francium rubidium molybdenum fluoride (Fr₂RbMoF₆) (No. 225) was studied in r²SCAN+U, where its volume equals 21.3 Å³ per atom. Ba3Pd4Sn4 (Immm) was studied in DFT (r2SCAN), where its volume equals 27.6 Å³ per atom.